Computed values

- tetragonal cadmium chloride (No. 115): GGA-PBE (remark: doubtful: it includes the strain energy of another functional's geometry) total energy with respect to the R-3m structure 49.72 meV/atom
- defect pyrochlore silver tantalate, (110) plane strained biaxially by +2.4%, remaining dimensions unchanged: GGA-PBE me* 0.40 m₀
- trigonal C3 Ge1 Si3 Sn1 (No. 156): r²SCAN a 3.383 angstrom, length of lattice vector c 11.38 angstrom, calculated density 4.590 g cm⁻³, nearest-neighbor distance averaged over all atoms 1.992 angstrom, shortest bond length from C to its first coordination sphere 1.856 angstrom, longest C–neighbour distance in the first coordination sphere 2.226 angstrom
- Al3AsS3 (R3m): PET-OMat-S (machine-learned potential) (remark: doubtful: the cell is unstable against strain in DFT) elastic tensor component C11 63.65 GPa, elastic tensor component C12 58.25 GPa, elastic tensor component C13 18.62 GPa, elastic tensor component C33 27.14 GPa, elastic tensor component C44 2.36 GPa
- trigonal Bi2 Ca1 Mg2 (No. 164): GW (G0W0 from LDA) calculated lowest direct bandgap 1.055 eV
- monoclinic Ge1 S1 Se1 (No. 11): PBE+D3(BJ) V/N 20.8 A^3/atom
- Ru3Co (Imm2): PBE+rVV10L V/N 12.8 A^3/atom
- 2H-gallium(II) sulfide, (0001) plane strained biaxially by -2.25%, remaining dimensions unchanged: DFT-LDA (remark: without LO-TO splitting) ω_max(Γ) 385 cm-1; vs lab value: unstrained GaS (β, P63/mmc): highest zone-centre phonon 360.6 cm⁻¹ (single crystal, 298 K, A1g, highest Raman-active mode, Raman scattering)
- orthorhombic C3 Hf1 Ta2 (No. 71): DFT-LDA longest Ta–neighbour distance in the first coordination sphere 2.232 angstrom
- orthorhombic Ge3 Mo2 Si5 Ti2 (No. 38): r²SCAN mean density of states in a window of roughly ±0.4 eV centred on EF 0.418 states/eV per atom
- rhombohedral Ge1 S1 Sn1 Te1 (No. 160): PET-OMat-S (machine-learned potential) V/N 27.2 A^3/atom
- monoclinic Ge1 Mg1 N4 Si1 Sn1 (No. 8): HSE06@PBE calculated energy band gap 1.73 eV